Calculated properties

1. baddeleyite-type HfO2, Pd_Hf center, M_tot = 0 μ_B at q = 0, M_tot = 1 μ_B at q = -1: DD-r²SCAN (remark: such values missed their lab check) reorganization energy in charge state 0, from the optimized geometry of charge state -1 1.22 eV, Huang–Rhys S of the final charge state 0 after a vertical transition at the geometry of charge state -1 25, effective harmonic phonon energy of the q = 0 potential energy curve in the 0/-1 configuration coordinate diagram 43 meV, reorganization energy in charge state -1, from the optimized geometry of charge state 0 1.30 eV, Huang–Rhys S of the final charge state -1 after a vertical transition at the geometry of charge state 0 29, effective harmonic phonon energy of the q = -1 potential energy curve in the 0/-1 configuration coordinate diagram 40 meV